Compound & Symmetry & System & Theory & Wavenumber of the lowest-lying optical phonon at the Brillouin zone centre (negative if imaginary) [cm-1] \\
\hline
Al2AsSb & P-4m2 & +2% biaxial strain in the (001) plane & PBE & 80.68 \\
CuTe2Br & - & freestanding sheet, on the lattice of CuTe2Cl & PET-MAD-S 1.6 (machine-learned potential) & 44.76 \\
YNi2P2 & I4/mmm & - & r2SCAN & 135.5 \\
W4GaSe8 & F-43m & - & SevenNet-l3i5 (machine-learned potential) & 59.74 \\